Compound; Case; Theory; Remark; Oxygen K-edge photoabsorption onset (defined by σ reaching 0.25 Mb) [eV]; E_centroid (O K-edge XAS, 528–548 eV) [eV]; Energy position of peak 1 of 4 in the O K-edge X-ray absorption near-edge structure [eV]; O K-edge photoabsorption peak location (no. 2 of 4) [eV]; O K-edge XANES peak position (peak 3 of 4) [eV]; O K-edge NEXAFS peak position (4th of 4) [eV]
Ga2O3 with an amorphous structure; O atom (neighbours Ga at 1.85 Å (which has 4 O), Ga at 1.89 Å (5 O), Ga at 1.92 Å (5 O)), quenched structure 6, no defects, broadening of 1 eV, energy axis shifted so the ZnO peak matches experiment; r2SCAN with a full core hole; "such values missed their lab check; a learned potential made the glass"; 532.69; 539.19; 534.0; 537.2; 540.1; 546.0
a-InGaZnO (In:Ga:Zn = 2:1:2); O atom (neighbours Zn at 1.99 Å (which has 5 O), In at 2.18 Å (5 O), In at 2.24 Å (5 O), In at 2.26 Å (6 O)), quenched structure 6, no defects, broadening of 1 eV, energy axis shifted so the ZnO peak matches experiment; LAK with a full core hole on r2SCAN geometries; "such values missed their lab check; a learned potential made the glass"; 531.35; 538.35; 533.3; 539.8; 543.6; 545.8